- bare Cu(100), reaction HfCl4 → HfCl3* + Cl*, 1.01 nm² cell: r2SCAN+rVV10 (remark: this method missed its lab check on barriers) ETS − EIS, with the adsorbed state as initial state (IS) 0.35 eV, ETS − E(separated reactants) -1.36 eV
- a Si dangling bond (backed by one Ge, one O and one Si) near the interface of HfO2/SiO2 on Si0.5Ge0.5(001) strained to Si, 0.4 Å into the Si0.5Ge0.5 from interface 4, the lower (001) face of Si0.5Ge0.5 against SiO2: HISS (remark: one site in one model; the same calculation in HSE06 failed its lab check on Si and SiC) trap energy ET − EV for the 0/-1 transition, with respect to the Si₀.₅Ge₀.₅ valence band 0.84 eV
- gas-phase dissociative electron attachment e⁻ + WF5(NHtBu) → WF5 + NHtBu⁻: B2GP-PLYP-D3(BJ)//ωB97X-D3(BJ) (remark: not checked against measurements) 0 K thermochemical limit for the reaction 2.75 eV
- (Lu, F) co-doped rutile TiO₂ with 1 Lu replacing Ti and 1 F replacing O in 8 formula units, stress-free Imm2 phase, lowest-energy configuration sampled, parent rutile axes ordered a ≤ b: PBEsol on r2SCAN+rVV10 geometries (remark: not checked against measurements) average fluorine Born charge along a -1.57 e, average F Born charge Z* parallel to b -1.57 e, site-averaged BEC of F along c -1.79 e, average oxygen Born charge along a -2.90 e, average O Born charge Z* parallel to b -2.90 e, site-averaged BEC of O along c -3.45 e